Computed values

Compound	Space group	System	Theory	Average nearest-neighbor outward relaxation at the defect site [Å]	max. displacement of host atoms [Å]
HfCu₄Al	No. 216	Cu(Hf)×, 48-atom simulation cell	r2SCAN	-0.068	0.241